{"formula": "gas-phase dissociative electron attachment e⁻ + NbCl5(SMe2) → NbCl4(SMe2) + Cl⁻", "xc": "B2GP-PLYP-D3(BJ)//ωB97X-D3(BJ)", "remark": "not checked against measurements", "thermochemical threshold at 0 K [eV]": -0.50}
{"formula": "gas-phase dissociative electron attachment e⁻ + MgCp(iPr) → Mg(iPr)⁻ + Cp", "xc": "r2SCAN-D4//ωB97X-D3(BJ)", "remark": "not checked against measurements", "thermochemical threshold at 0 K [eV]": 2.61}
{"formula": "gas-phase dissociative ionization e⁻ + Y(NH2)(OEt)2 → Y(OEt)2 + NH2⁺ + 2 e⁻", "xc": "PBE0-D3(BJ)//ωB97X-D3(BJ)", "remark": "not checked against measurements", "thermochemical threshold at 0 K [eV]": 14.95}
{"formula": "gas-phase dissociative electron attachment e⁻ + BMe2(Me-amd) → BMe(Me-amd) + CH3⁻", "case": "Me-amd: N,N'-dimethylacetamidinato", "xc": "B2GP-PLYP-D3(BJ)//ωB97X-D3(BJ)", "remark": "not checked against measurements", "thermochemical threshold at 0 K [eV]": 3.42}
{"formula": "gas-phase dissociative ionization e⁻ + Co(EtCp)F → CoF + EtCp⁺ + 2 e⁻", "xc": "r2SCAN-D4//ωB97X-D3(BJ)", "remark": "not checked against measurements; a ground state's spin is unsure", "thermochemical threshold at 0 K [eV]": 11.30}
{"formula": "the gas-phase ion-pair formation e⁻ + Y(OH)(OEt)2 → Y(OEt)2⁺ + OH⁻ + e⁻", "xc": "CCSD(T)//ωB97X-D3(BJ)", "remark": "not checked against measurements", "thermochemical threshold at 0 K [eV]": 8.95}
{"formula": "gas-phase dissociative electron attachment e⁻ + Fe(C2Me2)(CO)4 → Fe(C2Me2)(CO)3⁻ + CO", "case": "C2Me2: 2-butyne", "xc": "PBE0-D3(BJ)//ωB97X-D3(BJ)", "remark": "not checked against measurements; the double hybrid and the other functionals disagree", "thermochemical threshold at 0 K [eV]": -0.81}
{"formula": "loss of Cl⁻ from NbCl5(C2H4) on gas-phase electron attachment to leave neutral NbCl4(C2H4)", "xc": "PBE0-D3(BJ)//ωB97X-D3(BJ)", "remark": "not checked against measurements", "thermochemical threshold at 0 K [eV]": -0.70}
{"formula": "gas-phase dissociative electron attachment e⁻ + MnCp(CO)2(NCMe) → Mn(CO)2(NCMe)⁻ + Cp", "case": "NCMe: acetonitrile", "xc": "r2SCAN-D4//ωB97X-D3(BJ)", "remark": "not checked against measurements; the double hybrid and the other functionals disagree; a ground state's spin is unsure", "thermochemical threshold at 0 K [eV]": 2.34}
{"formula": "gas-phase dissociative ionization e⁻ + Zr(NMe2)3(SMe) → Zr(NMe2)2(SMe)⁺ + NMe2 + 2 e⁻", "xc": "r2SCAN-D4//ωB97X-D3(BJ)", "remark": "not checked against measurements", "thermochemical threshold at 0 K [eV]": 9.10}
{"formula": "gas-phase dissociative electron attachment e⁻ + Se(NH2)(OtBu) → Se(OtBu) + NH2⁻", "xc": "r2SCAN-D4//ωB97X-D3(BJ)", "remark": "not checked against measurements", "thermochemical threshold at 0 K [eV]": 1.86}
{"formula": "gas-phase dissociative ionization e⁻ + TaO(OH)(OtBu)2 → Ta(OH)(OtBu)2 + O⁺ + 2 e⁻", "xc": "r2SCAN-D4//ωB97X-D3(BJ)", "remark": "not checked against measurements", "thermochemical threshold at 0 K [eV]": 21.96}
{"formula": "the gas-phase dissociative ionization e⁻ + TiCl4(thf) → TiCl3(thf)⁺ + Cl + 2 e⁻", "case": "thf: tetrahydrofuran", "xc": "B2GP-PLYP-D3(BJ)//ωB97X-D3(BJ)", "remark": "not checked against measurements", "thermochemical threshold at 0 K [eV]": 10.02}
{"formula": "gas-phase dissociative electron attachment e⁻ + CoH(cod) → Co(cod)⁻ + H", "case": "cod: 1,5-cyclooctadiene", "xc": "B2GP-PLYP-D3(BJ)//ωB97X-D3(BJ)", "remark": "not checked against measurements; a ground state's spin is unsure; spin-contaminated; an electronic state is unsure", "thermochemical threshold at 0 K [eV]": 2.52}
{"formula": "gas-phase dissociative electron attachment e⁻ + CoF(iPr-amd) → CoF + iPr-amd⁻", "case": "iPr-amd: N,N'-diisopropylacetamidinato", "xc": "ωB97M-V//ωB97X-D3(BJ)", "remark": "not checked against measurements; a ground state's spin is unsure; spin-contaminated", "thermochemical threshold at 0 K [eV]": 2.13}
{"formula": "gas-phase dissociative ionization e⁻ + MoO2H(iPr-amd) → MoO2(iPr-amd) + H⁺ + 2 e⁻", "case": "iPr-amd: N,N'-diisopropylacetamidinato", "xc": "B2GP-PLYP-D3(BJ)//ωB97X-D3(BJ)", "remark": "not checked against measurements", "thermochemical threshold at 0 K [eV]": 16.08}
{"formula": "gas-phase ion-pair formation e⁻ + MgCp2(OH2) → MgCp(OH2)⁺ + Cp⁻ + e⁻", "xc": "r2SCAN-D4//ωB97X-D3(BJ)", "remark": "not checked against measurements", "thermochemical threshold at 0 K [eV]": 6.61}
{"formula": "reaction MoCl4(OH)(g) + e⁻ → MoCl4(g) + OH⁻(g)", "xc": "CCSD(T)//ωB97X-D3(BJ)", "remark": "not checked against measurements; some of this molecule's thresholds have a large triples correction", "thermochemical threshold at 0 K [eV]": 0.79}
{"formula": "gas-phase ion-pair formation e⁻ + Sn(NMe2)3 → Sn(NMe2)2⁻ + NMe2⁺ (rearranged) + e⁻", "xc": "ωB97M-V//ωB97X-D3(BJ)", "remark": "not checked against measurements", "thermochemical threshold at 0 K [eV]": 6.08}
{"formula": "the gas-phase dissociative ionization e⁻ + MoFCl5 → MoCl5⁺ + F + 2 e⁻", "xc": "CCSD(T)//ωB97X-D3(BJ)", "remark": "not checked against measurements; some of this molecule's thresholds have a large triples correction", "thermochemical threshold at 0 K [eV]": 11.97}
{"formula": "dissociative electron capture by gaseous Cr(CO)4(PF3) to form the Cr(CO)3(PF3)⁻ anion and neutral CO", "xc": "PBE0-D3(BJ)//ωB97X-D3(BJ)", "remark": "not checked against measurements", "thermochemical threshold at 0 K [eV]": -0.20}
{"formula": "gas-phase dissociative electron attachment e⁻ + BMe2(NiPr2) → BMe(NiPr2) + CH3⁻", "xc": "PBE0-D3(BJ)//ωB97X-D3(BJ)", "remark": "not checked against measurements", "thermochemical threshold at 0 K [eV]": 4.15}
{"formula": "the gas-phase dissociative ionization e⁻ + Ru(NH2)(hfac)(CO)2 → Ru(NH2)(CO)2⁺ + hfac + 2 e⁻", "case": "hfac: hexafluoroacetylacetonato", "xc": "r2SCAN-D4//ωB97X-D3(BJ)", "remark": "not checked against measurements; a ground state's spin is unsure", "thermochemical threshold at 0 K [eV]": 11.73}
{"formula": "gas-phase dissociative electron attachment e⁻ + GeH3(OSiMe3) → GeH3 + OSiMe3⁻", "xc": "CCSD(T)//ωB97X-D3(BJ)", "remark": "not checked against measurements", "thermochemical threshold at 0 K [eV]": 1.49}